First-principles data

Mo6AlGe [Pm-3]; rSCAN (remark: doubtful: it includes the strain energy of another functional's geometry); formation energy referenced to the Pm-3n phases of Mo3Ge and Mo3Al -12.30 meV/atom